Simulation summary

Crystal	System	Method	IAO charge on Cd [e]	Mean intrinsic atomic orbital charge per malonate ligand [e]	Average net charge per water ligand from IAO population analysis [e]	Highest IAO charge on any H atom [e]
aqueous [Cd(C3H2O4)2(H2O)3]²⁻	octahedral, singlet, ligand bound by 3 carboxyl O; ligand, in any protonation state: malonate	ωB97M-V/SMD//B3LYP-D4 with no outer waters	1.57	-1.77	-0.01	0.425